First-principles data

Pd₅Zn₃ intermetallic (Cmmm); MACE-MPA-0 (machine-learned potential); volume: 15 Å^3/atom